First-principles data

With HSE06 hybrid DFT, we obtain for the magnesium beryllium phosphide MgBe2P2 [P-3m1, No. 164] a computed least direct gap of 3.50 eV.